| compound | symmetry | system | functional | remark | result | measured |
|---|---|---|---|---|---|---|
| Sc3AgGa5 | P-62m | - | DFT-r2SCAN | - | e-ph resistivity at 300 K (I ∥ ab) 72.69 μΩ cm; e-ph resistivity at 300 K (I ∥ c) 62.87 μΩ cm; λep 0.830; electron mean free path at 300 K 3.683 nm | - |
| CdSe | Fm-3m | -1% biaxial strain in the (001) plane | DFT-r2SCAN | without LO-TO splitting | ω_max(Γ) 106 cm⁻¹ | unstrained CdSe (wurtzite, P63mc): zone-centre TO phonon = 166 cm⁻¹ (single crystal, A1) |
| Mg5InSi | P4/mmm | - | DFT-r2SCAN | - | ΔEf -0.06 eV atom⁻¹ | - |
| indium orthoarsenate | I41/amd | - | MS2 | - | effective mass of electrons 0.23 m0 | - |
| W3Al2 | P4/mbm | on the lattice of Ta3Al2 | optB88-vdW | - | density of electronic states g(E) within roughly 0.2 eV on either side of the Fermi level 0.775 states/eV per atom | - |
| TlAlMo2O8 | P-3m1 | - | mBEEF | - | volume per atom 17.1 Å³ per atom | - |
| antimony sulphoiodide | C2/m | - | vdW-DF3-opt2 | - | theoretical smallest valence-to-conduction band gap at the same k-point 1.337 eV | SbSI (phase not stated): smallest direct gap = 2.03 eV (thermoabsorption) |
| PdPtNi2Ge2 | P4mm | - | DFT-PBEsol | - | density of electronic states g(E) within roughly 0.2 eV on either side of the Fermi level 0.192 states/eV per atom; Hill shear modulus 51.16 GPa; VRH Young's modulus 141.3 GPa; elastic constant C11 242.3 GPa; elastic constant C12 177.6 GPa; elastic constant C13 155.8 GPa | - |
| RbCsI2O6 | Pm | - | SevenNet-0 (machine-learned potential) | - | lowest Γ-point phonon frequency excluding acoustic modes (imaginary reported as negative) 20.99 cm⁻¹ | - |
| Ti6CoCuRh4 | I4/mmm | - | PBEsol+DMFT | - | long-time d-shell moment in the paramagnet (maximum over sites) 0.683 μB; largest equal-time local magnetic moment of any d shell 1.625 μB; quasiparticle mass enhancement 1/Z 1.407 | - |
| CaMg2Ni2 | I4/mmm | - | DFT-HSE06 | - | volume per atom 19.0 Å³ per atom | - |
| V2Mo | Fmmm | - | r²SCAN+SOC | - | volume per atom 14.0 Å³ per atom | - |
| Hf3SiO8 | P-43m | - | DFT-PBEsol | - | lowest Γ-point phonon frequency excluding acoustic modes (imaginary reported as negative) 89.77 cm⁻¹; ε∞ (isotropic average) 4.805; n_avg (long-wavelength limit, mean over directions) 2.192; double refraction (ne − no) 0.000 | - |
| BaPdAs | P-6m2 | - | DFT-HSE06 | - | volume per atom 26.2 Å³ per atom | - |
| NiPtH6 | R-3 | - | DFT-PBEsol | - | lowest Γ-point phonon frequency excluding acoustic modes (imaginary reported as negative) 114.7 cm⁻¹ | - |
| MgFePt2 | P4/mmm | +0.5% biaxial strain in the (001) plane | DFT-HSE06 | - | lowest Γ-point phonon frequency excluding acoustic modes (imaginary reported as negative) 75.69 cm⁻¹ | - |
| PtAg4Sn | C2/m | - | DFT-PBEsol | - | theoretical band gap 0.00 eV | - |
| NiTa7 | P4/mmm | - | DFT-HSE06 | - | lowest Γ-point phonon frequency excluding acoustic modes (imaginary reported as negative) 92.85 cm⁻¹ | - |
| MnCu5 | Cmmm | - | MS-B86bl | - | net magnetization 0.70 Bohr magnetons per atom | - |
| Y2TiNbGe2 | P-4m2 | on the lattice of Sc2TiNbGe2 | LAK | - | density of electronic states g(E) within roughly 0.2 eV on either side of the Fermi level 0.734 states/eV per atom; largest single-site spin moment (m_max) 0.000 μB | - |
| TaTiZnGa | I-4m2 | - | DFT-r2SCAN | - | theoretical band gap 0.00 eV | - |
| BaEu4Ca | P4/mmm | - | DFT-PBEsol | - | theoretical density 5.245 g cm⁻³; average nearest-neighbor distance 3.764 Å; a-axis lattice constant 3.906 Å; lattice parameter c 16.29 Å; mean Eu-site bond distance (CN = 14) 4.073 Å | - |
| Ca3MgPAsI2 | Pm | - | optB86b-vdW | - | theoretical smallest valence-to-conduction band gap at the same k-point 1.459 eV | - |
| Rb2SrPb2Se4 | C2/m | - | r²SCAN+rVV10 | - | effective mass of electrons 0.33 m0 | - |
| MgBeZn2Se4 | R3m | - | DFT-PBEsol | - | elastic constant C13 37.57 GPa; elastic constant C33 120.9 GPa; elastic constant C44 20.48 GPa; Voigt-Reuss-Hill Poisson ratio ν_VRH 0.318; polycrystalline longitudinal elastic wave velocity vl 4.592 km s⁻¹; polycrystalline transverse sound velocity 2.373 km s⁻¹ | - |
| delta-tungsten mononitride | - | - | DFT-r2SCAN | - | density of electronic states g(E) within roughly 0.2 eV on either side of the Fermi level 0.494 states/eV per atom; average vF 7.363 10⁵ m/s | - |
| GeSbTe3 | R-3 | - | r²SCAN+D3(BJ) | - | lowest Γ-point phonon frequency excluding acoustic modes (imaginary reported as negative) 39.02 cm⁻¹ | - |
| Ti2CoH2 | I4/mmm | - | PET-OMat-S (machine-learned potential) | - | bulk modulus K 152 GPa | - |
| caesium aluminate | I41/amd | - | DFT-HSE06 | - | ΔEf -2.63 eV atom⁻¹ | - |
| YCuAu4 | R3m | - | SCAN | - | theoretical band gap 0.00 eV | - |
| strontium nitride hydride | P-3m1 | - | DFT-PBEsol | - | ΔEf -0.66 eV atom⁻¹ | - |
| ScPtGa | P-62m | - | PET-MAD-S 1.6 (machine-learned potential) | - | bulk modulus K 119 GPa | - |